Crystal & Symmetry & Case & Functional & Remark & Result \\
\hline
4H-SiC & P63mc & Mg on Si's site next to interstitial C, on the quasi-cubic site of Si, net spin 0 μB at charge +2 and 1 μB at charge +1, in a metastable form at charge +2 & DD-r2SCAN & it has rearranged away from the named sites; the same atoms are lower as another defect & ε(2+/+) − Ev 0.43 eV; Ec − ε(2+/+) 3.08 eV \\
alpha-quartz GeO2 & P3121 & Ce on Ge's site & DD-RSH-CAM & less sure for a partly filled d or f shell; the carriers may be the host's own; a charge may not be stable; the host's gap may be too wide; not checked against measurements & ε(2+/+) − Ev 1.60 eV; Ec − ε(2+/+) 6.78 eV \\
zinc blende gallium arsenide & F-43m & bismuth-on-gallium substitution (BiGa), total magnetization (μB): 1 for q = +1, 0 for q = 0 & r2SCAN meta-GGA & this method missed its lab check & ε(+/0) − Ev 0.54 eV; Ec − ε(+/0) 0.41 eV \\
quartz (silica) & P3_221 & carbon-on-oxygen substitution complexed with a potassium interstitial defect (C_O–K_i), ground-state structure at each charge state q & HSE06 hybrid DFT & not checked against measurements & ε(+/0) − Ev 3.50 eV \\
Ag adatom on free-standing monolayer InSe & - & - & rev-vdW-DF2 & a carrier spreads over the cell; such values missed their lab check & ε(+/0) − Ev 1.02 eV; Ec − ε(+/0) 0.44 eV; defect level ε(+1/0) with respect to the vacuum level -5.14 eV \\
nearest-neighbor C_Se–C_Se pair on opposite sides of a free-standing 2H-WSe2 monolayer & - & - & r2SCAN+rVV10 & such values missed their lab check & ε(−/2−) − Ev 1.70 eV; Ec − ε(−/2−) 0.00 eV; defect level ε(-1/-2) with respect to the vacuum level -3.65 eV \\
zinc blende cadmium telluride & F-43m & yttrium-on-cadmium substitution (YCd) & HSE06 + a hydrogenic model with r2SCAN's band mass & spin-orbit coupling matters here, and is left out; this method missed its lab check & ε(+/0) − Ev 1.56 eV; Ec − ε(+/0) 0.01 eV \\
monoclinic zirconia & P2_1/c & zinc-on-zirconium substitution (ZnZr), total magnetization (μB): 2 for q = +2, 1 for q = +1 & DD-r2SCAN & the same atoms are lower as another defect; one charge is never the lowest (negative U); the host itself traps this carrier about as well & ε(2+/+) − Ev 1.10 eV; Ec − ε(2+/+) 4.91 eV \\